Simulation summary

crystal & symmetry & method & KR (300 K, MLIP) [GPa] \\
\hline
V2P2O7 & C2/c, No. 15 & a learned potential, Reuss's bound at 300 K, on a structure that the potential relaxed and DFT didn't & 123.5 \\